compound  symmetry  case  theory  remark  A(⁹¹Zr) principal value (smallest in magnitude) [MHz]  zirconium-91 principal hyperfine coupling (intermediate in magnitude) [MHz]  ⁹¹Zr principal hyperfine coupling constant of largest magnitude [MHz]
monoclinic ZrO2  P21/c  Si on Zr's site next to Si on Zr's site, charge +1, spin 1/2, about C1 symmetry, nucleus: Zr with 7 O at 2.05 to 2.26 Å, 2.21 Å from the atom with the most spin  HSE06 hybrid DFT  the isotropic part is numerically unsure by about 3 MHz; the isotropic part lacks core polarization  10.1  10.6  12.5
Hf1 O4 Zr1  Pc  Ta-for-Hf substitution adjacent to a Sc-for-Hf substitution, polar orthorhombic phase, Hf and Zr in alternate (001) planes, charge -1, spin 1/2, about C1 symmetry, nucleus: Zr with 7 O at 2.04 to 2.26 Å, 3.44 Å from the atom with the most spin  HSE06 hybrid DFT  hardly checked against measurements for such a metal; the isotropic part is numerically unsure by about 3 MHz; the isotropic part lacks core polarization  -8.10  -8.68  -9.78